Simulation summary

1. bare Ta(110), surface Ta atom (bonded to 10 Ta, and to Hf of the adsorbate; 0.1 Å below the adsorbate-free surface's top heavy atom) beside the adsorbed product of the step Hf(NMe2)4 → Hf(NMe2)3* + NMe2*, coverage 0.81 per nm²: r2SCAN on r2SCAN+rVV10 geometries (remark: the product may have lower forms) Bader charge of Ta (ground state) -0.35 e, Bader charge of Ta (with the core hole, counting its charge) -1.13 e
2. cubic ZrC in Fm-3m, Ta hopping between interstitial positions: r²SCAN Bader charge of Ta (at the transition state) 1.27 e, magnetic moment of Ta (at the transition state) 0 μB, relaxation volume (at the transition state) 28.5 Å³, shortest Ta-C distance (at the transition state) 2.00 Å, shortest Ta-Zr distance (at the transition state) 2.29 Å
3. amorphous Al2O3 film with TaN(001) top and bottom electrodes, Ta atom (bonded to 5 N at 2.15 to 2.30 Å and 1 Al at 2.71 Å; in the electrode's outer plane) in a stack: r²SCAN (remark: one small model of the interface; the stack has a lower, rebuilt form) Bader charge of Ta (ground state) 1.55 e
4. Ta_Ru in a-Ru80P20, site average: r²SCAN (remark: a learned potential made the glass) Bader charge of Ta 1.44 e, Bader volume of Ta 12.5 Å³, magnetic moment of Ta 0 μB, distance from Ta to its nearest atom 2.56 Å
5. distorted, bare (100) slab of cubic TaN, surface Ta atom (bonded to 5 N, and to O and C of the adsorbate; 0.6 Å below the adsorbate-free surface's top heavy atom; one of 2 alike) beside intact adsorbed W(CO)6, adsorbed at an areal density of 0.65/nm²: r2SCAN on r2SCAN+rVV10 geometries (remark: the thin slab distorts; the surface is metastable, as it has a lower form; a lower magnetic state wasn't used) Bader charge of Ta (ground state) 2.06 e, Bader charge of Ta (with the core hole, counting its charge) 1.55 e
6. IrAl in Pm-3m, Ta on Ir's site: r²SCAN Bader charge of Ta -0.52 e, magnetic moment of Ta 1.24 μB, relaxation volume 6.1 Å³, shortest Ta-Al distance 2.64 Å, shortest Ta-Ir distance 3.01 Å
7. hydroxylated monoclinic ZrO2(-111), with 4.5 bridging OH per nm², Ta atom (in C12H29N3Ta; bonded to 3 N, and to 2 O of the surface) of the adsorbed product of the step O-H* + Ta(NtBu)(NEt2)3 → O-Ta(NtBu)(NEt2)2* + HNEt2, coverage 0.75 per nm²: r2SCAN on r2SCAN+rVV10 geometries (remark: the product may have lower forms) Bader charge of Ta (ground state) 2.60 e, Bader charge of Ta (with the core hole, counting its charge) 2.36 e, adsorbate's gain of Bader electrons with the core hole (which overstates the charge transfer) 0.41
8. trigonal W2C in P-31m, Ta diffusion by exchange with a vacancy, substitutional on the W site, paired with V_W: r²SCAN Bader charge of Ta (in the lowest state) 1.40 e, magnetic moment of Ta (in the lowest state) 0 μB, relaxation volume (in the lowest state) -2.2 Å³, shortest Ta-C distance (in the lowest state) 2.13 Å
9. TiO2(001) (anatase, hydroxylated, terminal OH at 4.7 nm⁻²), Ta atom (in C10H31N5Ta; bonded to 5 N, and to O of the surface) of reacted Ta(NMe2)5 (turned into C10H31N5Ta (with H from the slab, on O)), adsorbed at an areal density of 0.78/nm²: r2SCAN on r2SCAN+rVV10 geometries (remark: the real surface's full reconstruction is left out; other products may be lower) Bader charge of Ta (ground state) 2.63 e, Bader charge of Ta (with the core hole, counting its charge) 2.34 e, adsorbate's gain of Bader electrons with the core hole (which overstates the charge transfer) 0.16
10. amorphous Ta2O5 film with TiN(001) top and bottom electrodes, Ta atom (bonded to 4 O at 1.72 to 1.94 Å; 3.0 Å into the amorphous Ta2O5 from the electrode's outer plane) in a stack: r²SCAN (remark: one small model of the interface) Bader charge of Ta (ground state) 2.81 e, gain of electrons on the atom with a core hole (in the bands within about 1 eV of the Fermi level) 0.49